First-principles data

With DFT-r2SCAN, we obtain for an In atom (bonded to 5 O at 2.00 to 2.48 Å) in InGaZnO4 (amorphous, quench rate = 270 K/ps) (defect-free, quenched sample 6) (remark: such values missed their lab check, which had only other elements; a learned potential made the glass) a quadrupole coupling C_Q of ¹¹⁵In of 366 MHz and a field-gradient asymmetry η of 0.13.